{"formula": "Mo3Zr3GeC5", "sg": "R3m", "xc": "DFT (r2SCAN)", "logarithmic average phonon frequency ω_log in r2SCAN [meV]": 8.7, "λL (clean limit, r2SCAN) [nm]": 154, "coherence length ξ of the defect-free superconductor calculated with the r2SCAN functional [nm]": 3, "r2SCAN superconducting gap anisotropy on the Fermi surface [%]": 62, "λep⟨(ħω)²⟩ with the r²SCAN functional [meV²]": 1014}
{"formula": "MgTe", "sg": "P6_3/mmc", "observed": "MgTe (phase not stated): density 3.86 g/cm³ (hexagonal), cohesive energy 132 kcal/mol, or 2.86 eV per atom (four-coordinate structure)", "xc": "r²SCAN+rVV10", "crystallographic density Dx [g/cm^3]": 4.85, "formation energy ΔEcp relative to the most competing phases [meV/atom]": 33, "atomisation energy per atom [eV/atom]": 3.14}
{"formula": "BeLa2O4", "sg": "Pnma", "xc": "r²SCAN, of the electrons alone, at long wavelengths", "optical anisotropy Δn": 0.085, "optical refractive index": 1.965}
{"formula": "LiHoMgWN4", "sg": "Pc", "xc": "DFT (r2SCAN)", "volume per atom [Å³/atom]": 14}
{"formula": "Cu3Ni5Mn2Gd2", "sg": "Cmcm", "case": "(0 2 1) surface plane", "xc": "DFT (r2SCAN)", "specific surface energy [J m-2]": 1.7}
{"formula": "AlCoSe3", "sg": "R3m", "xc": "r²SCAN+rVV10", "computed minimum direct energy gap [eV]": 1.02}
{"formula": "GaInZnGeAs4", "sg": "I-4", "case": "carriers: holes", "xc": "HSE06 with spin-orbit coupling where it matters, at 300 K", "HSE06 hole DOS mass [m₀]": 0.48}
{"formula": "ScRb3Te3", "sg": "C2/m", "xc": "DFT (r2SCAN)", "magnetization M [μB/atom]": 0.0}